Formula	Symmetry	Method	Result	lab value
NaCdF₃	R3c	r²SCAN	bulk modulus 59 GPa; shear modulus 21 GPa; Young's modulus 57 GPa	-
ScNb₂AlC₂	P6₃/mmc	r²SCAN	bulk modulus 178 GPa; shear modulus 138 GPa; Young's modulus 329 GPa	-
ordered K₀.₅Na₀.₅N₃	P4/mcc	r²SCAN	bulk modulus 29 GPa; shear modulus 16 GPa; Young's modulus 40 GPa	-
half-Heusler TaFeSb	-	r²SCAN	bulk modulus 190 GPa; shear modulus 99 GPa; Young's modulus 253 GPa	-
chlorosodalite (Na₄Al₃Si₃O₁₂Cl)	-	r2SCAN+rVV10	bulk modulus 61 GPa; shear modulus 30 GPa; Young's modulus 77 GPa	bulk modulus 52 GPa (sodalite, single crystal, isothermal, pressure derivative assumed 4, static compression)
Au4Hg2Tl	R-3m	r²SCAN	bulk modulus 59 GPa; shear modulus 7 GPa; Young's modulus 20 GPa	-
Cs₂TeO₄	P4₁22	r²SCAN	bulk modulus 29 GPa; shear modulus 13 GPa; Young's modulus 33 GPa	-
RbLuHfO₄	P2/m	r2SCAN+rVV10	bulk modulus 74 GPa; shear modulus 43 GPa; Young's modulus 109 GPa	-
YbCl₂	Pnnm	r2SCAN+rVV10	bulk modulus 30 GPa; shear modulus 14 GPa; Young's modulus 37 GPa	-
NbV₂	Fd3̄m	r²SCAN	bulk modulus 194 GPa	-
LiMgPt₂Sb₂	R3m	r²SCAN	bulk modulus 99 GPa; shear modulus 30 GPa; Young's modulus 82 GPa	-
delafossite YCuO₂	R3̄m	r²SCAN	bulk modulus 128 GPa; shear modulus 36 GPa; Young's modulus 100 GPa	-
AgZnAl	Pnma	r²SCAN	bulk modulus 98 GPa; shear modulus 57 GPa; Young's modulus 143 GPa	-
RhIr	R-3m	r²SCAN	bulk modulus 333 GPa; shear modulus 202 GPa; Young's modulus 505 GPa	-
K₂Sn₂O₃	I2₁3	r2SCAN+rVV10	bulk modulus 30 GPa; shear modulus 21 GPa; Young's modulus 50 GPa	-
Cs₂RbSbO₃	P2₁3	r²SCAN	bulk modulus 20 GPa; shear modulus 10 GPa; Young's modulus 25 GPa	-
spinel MgRh₂O₄	-	r²SCAN	bulk modulus 188 GPa; shear modulus 58 GPa; Young's modulus 157 GPa	-
Cs₂HfCl₆	P3̄m1	r²SCAN	bulk modulus 14 GPa; shear modulus 8 GPa; Young's modulus 19 GPa	-
CsRb₂LuF₆	Pc	r²SCAN	bulk modulus 32 GPa; shear modulus 10 GPa; Young's modulus 28 GPa	-
Ti₂WS₈	Pm	r2SCAN+rVV10	bulk modulus 46 GPa; shear modulus 23 GPa; Young's modulus 60 GPa	-
Rh₂H₃	P4̄m2	PBEsol	bulk modulus 210 GPa; shear modulus 10 GPa; Young's modulus 30 GPa	-
Li₃H₂F	Cmc2₁	r²SCAN	bulk modulus 33 GPa; shear modulus 17 GPa; Young's modulus 43 GPa	-
RbB₂F₇	P1	r²SCAN	bulk modulus 11 GPa; shear modulus 6 GPa; Young's modulus 16 GPa	-
TaS	P6̄m2	r²SCAN	bulk modulus 210 GPa; shear modulus 103 GPa; Young's modulus 265 GPa	-